DFT results

r2SCAN molecular dynamics gives the recoil ejection of Zn(SH) from the surface of zinc-blende ZnS(110), with one H2S for each top Zn, a third of them split into SH and H (kick along the outward normal to the group Zn(SH) as a whole, which has 3 Zn-S bonds to the surface and whose Zn lies 2.71 Å below the highest atom, 1.22 nm² cell at 0 K, one trajectory after a recoil of 10.83 eV) a Zn(SH) restoring force (t = 92.92 fs) of 1.86 eV/Å, a Zn(SH) restoring force (t = 112.72 fs) of 1.75 eV/Å, a Zn(SH) restoring force (t = 134.72 fs) of 1.28 eV/Å, a Zn(SH) restoring force (t = 161.12 fs) of 1.03 eV/Å, a Zn(SH) restoring force (t = 191.92 fs) of 0.75 eV/Å and a Zn(SH) restoring force (t = 229.32 fs) of 0.48 eV/Å.